formula	symmetry	functional	result
ZrVO3(PO4)	R-3	r2SCAN	crystallographic density D<sub>x</sub> 3.07 g/cm3; energy relative to the most stable decomposition products -4 meV per atom; E<sub>coh</sub> per atom 6.24 eV per atom
Tl<sub>3</sub>TaSe<sub>4</sub>	#217	r2SCAN+rVV10	crystallographic density D<sub>x</sub> 7.55 g/cm3; energy relative to the most stable decomposition products -40 meV per atom; E<sub>coh</sub> per atom 3.95 eV per atom
LiHfS<sub>2</sub>	#160	PBEsol	crystallographic density D<sub>x</sub> 6.19 g/cm3; density of states at the Fermi level 0.39 per eV per atom
GaGeSe	#166	r2SCAN+rVV10	crystallographic density D<sub>x</sub> 5.09 g/cm3; energy relative to the most stable decomposition products 8 meV per atom; E<sub>coh</sub> per atom 3.71 eV per atom